When yttrium indium telluride (Y5In2Te2) (Cmce) is calculated with r²SCAN+rVV10, the log moment slope with log volume is 0.15 and the hydrostatic bulk modulus is 63.7 GPa.

When yttrium iron oxide (Y2Fe2O7) (Fd-3m) is calculated with r²SCAN+U, the shear modulus is 71.0 GPa, the Young's modulus is 189 GPa, the Poisson ratio is 0.33, the density is 5.30 g/cm³, the hydrostatic bulk modulus is 187 GPa and the universal anisotropy index is 0.29.

We ran r²SCAN on the 119Sn Mössbauer spectrum of Be2Sn2AsP3 (C2) and found that its isomer shift against CaSnO3 or SnO2 (Sn) is 1.67 mm/s, its quadrupole splitting (Sn) is -0.13 mm/s, its field gradient Vzz (Sn) is 1.44 ×10²¹ V/m² and its field gradient's asymmetry (Sn) is 0.83.

We ran r²SCAN+rVV10 on rubidium lanthanum oxide (Rb5LaO4) (Pmmn) and found that its electron effective mass is 0.49 electron masses.